Calculated properties

At the r²SCAN+U level, FeSn3(PO4)6 (No. 146) shows a rigidity modulus of 36.3 GPa, an elastic modulus (E) of 88.3 GPa, a ν of 0.21, a ρ of 3.45 g/cm³, a bulk modulus B of 51.6 GPa and an A^U of 0.83. According to r2SCAN, AmCl3 (No. 176) has a rigidity modulus of 20.2 GPa, an elastic modulus (E) of 51.7 GPa, a ν of 0.28, a ρ of 5.73 g/cm³, a bulk modulus B of 37.6 GPa and an A^U of 0.66. As measured, it has a density of 5.87 g/cm³ (hexagonal, 298 K). According to r2SCAN, Nb12PdAl3 (No. 47) has a rigidity modulus of 64.7 GPa, an elastic modulus (E) of 173 GPa, a ν of 0.33, a ρ of 7.78 g/cm³, a bulk modulus B of 174 GPa and an A^U of 0.41. At the r²SCAN+rVV10 level, C11H9F2NO3 (No. 4) shows a rigidity modulus of 5.2 GPa, an elastic modulus (E) of 13.9 GPa, a ν of 0.34, a ρ of 1.63 g/cm³, a bulk modulus B of 13.9 GPa and an A^U of 1.8. According to r2SCAN, La2Co3CuAs4 (No. 115) has a rigidity modulus of 67.0 GPa, an elastic modulus (E) of 169 GPa, a ν of 0.26, a ρ of 7.90 g/cm³, a bulk modulus B of 115 GPa and an A^U of 0.18. According to r2SCAN, SrPd8Cu4 (I4/mmm) has a rigidity modulus of 50.0 GPa, an elastic modulus (E) of 134 GPa, a ν of 0.34, a ρ of 9.99 g/cm³, a bulk modulus B of 142 GPa and an A^U of 0.16. At the r2SCAN level, V2FePd6 (Fmmm) shows a rigidity modulus of 72.2 GPa, an elastic modulus (E) of 190 GPa, a ν of 0.32, a ρ of 10.2 g/cm³, a bulk modulus B of 173 GPa and an A^U of 1.0. According to r2SCAN, NaNiIO6 (P312) has a rigidity modulus of 40.6 GPa, an elastic modulus (E) of 102 GPa, a ν of 0.26, a ρ of 4.62 g/cm³, a bulk modulus B of 50.9 GPa and an A^U of 3.5. According to r²SCAN+rVV10, MnH2C6O4S (No. 15) has a rigidity modulus of 9.7 GPa, an elastic modulus (E) of 25.7 GPa, a ν of 0.32, a ρ of 2.20 g/cm³, a bulk modulus B of 21.8 GPa and an A^U of 7.6. At the r²SCAN+rVV10 level, La9Bi5O5 (No. 85) shows a rigidity modulus of 32.9 GPa, an elastic modulus (E) of 85.1 GPa, a ν of 0.30, a ρ of 7.56 g/cm³, a bulk modulus B of 69.3 GPa and an A^U of 1.3. At the r2SCAN level, TiCuSi2 (No. 129) shows a rigidity modulus of 99.0 GPa, an elastic modulus (E) of 241 GPa, a ν of 0.21, a ρ of 5.12 g/cm³, a bulk modulus B of 139 GPa and an A^U of 0.37. According to r2SCAN, VMoN2 (No. 194) has a rigidity modulus of 216 GPa, an elastic modulus (E) of 522 GPa, a ν of 0.21, a ρ of 7.64 g/cm³, a bulk modulus B of 295 GPa and an A^U of 0.07.